First-principles data

Mg2Ni4As3P (Amm2)
functional: DFT-PBEsol
mean distance from As to its 5 nearest neighbours: 2.350 Å